First-principles data

| compound | symmetry | method | result |
|---|---|---|---|
| C16H13Cl2P | P-1, triclinic | r²SCAN+rVV10 shifted to the HSE06 gap | calculated offset of the absorption onset above the band gap 0.27 eV |
| Br6 La1 Sn1 Tl1 | P-31c, trigonal | r²SCAN+rVV10 shifted to the HSE06 gap | calculated offset of the absorption onset above the band gap 0.26 eV; theoretical maximum power conversion efficiency of a 0.5 μm thick solar cell from direct absorption 0.0 % |
| Ag1 Cs1 K1 P1 | P21/m, monoclinic | r²SCAN+rVV10 shifted to the HSE06 gap | calculated offset of the absorption onset above the band gap 0.20 eV; direct-transition absorption coefficient α(589 nm) 5.6 per μm |
| Sr2AgF6 | P-1 | r²SCAN shifted to the HSE06 gap | calculated offset of the absorption onset above the band gap 0.09 eV; theoretical maximum power conversion efficiency of a 0.5 μm thick solar cell from direct absorption 2.0 % |